DFT results

loss of bromine from Al(CH₃CH(CH₂)CH₃)2Br* to form Al(CH₃CH(CH₂)CH₃)2* and Br* on aluminum-terminated Al₃Ta(110); optB88-vdW//rev-vdW-DF2 (remark: this method puts whole depositions too far uphill); reaction energy with each species adsorbed separately: 0.23 eV
the reaction CHCN* → CH* + CN* on Co(0001); optB88-vdW//rev-vdW-DF2 (remark: not checked against measurements); reaction energy with each species adsorbed separately: -0.41 eV
breakdown of SiCl₃CH₃ already adsorbed on Ni/Si-terminated NiSi(111) into CH₃* and SiCl₃*; r2SCAN+rVV10//rev-vdW-DF2 (remark: not checked against measurements); reaction energy with each species adsorbed separately: -1.34 eV
CF₃C(O)CO* dissociation to CC(CF₃)O* + O* at the (211) surface of rhodium; rev-vdW-DF2 (remark: not checked against measurements); reaction energy with each species adsorbed separately: -0.50 eV
CH₂C(O)CHNCH₂O* + O* → CH₂C(O)CHNCHO* + OH* on Cu(111); r2SCAN+rVV10//rev-vdW-DF2 (remark: not checked against measurements); reaction energy with each species adsorbed separately: -0.68 eV
dissociation of adsorbed Ru(C₂H₄)Cl₃ into adsorbed RuCl₃ and C₂H₄ on the Al-terminated RuAl(100) surface; optB88-vdW//rev-vdW-DF2 (remark: this method puts whole depositions too far uphill; the program warned about an electronic state; a bond is so stretched that an adsorbate may be little more than its pieces); reaction energy with each species adsorbed separately: 0.78 eV
reaction Ru(CH3C(CH)CHC(CH2)CH3)(EtCp)* → Ru(EtCp)* + CH3C(CH)CHC(CH2)CH3* on Ru(0001); r2SCAN+rVV10//rev-vdW-DF2 (remark: this method puts whole depositions too far uphill); reaction energy with each species adsorbed separately: -0.40 eV
reaction MoH(Cp)* → Mo(Cp)* + H* on Mo(111); RPBE//rev-vdW-DF2 (remark: this method puts whole depositions too far uphill); reaction energy with each species adsorbed separately: -0.19 eV